Simulation summary

* the coincidence interface of NiAl(110) with Si-terminated 3C-SiC(111), matched at 10:14 surface cells, rotated by 10.9°, SiC strained by 1.4% and -0.6%: r2SCAN+rVV10 (remark: not checked against measurements; an idealized interface) work of cleaving inside the NiAl, leaving its interfacial layer attached 3.90 J/m²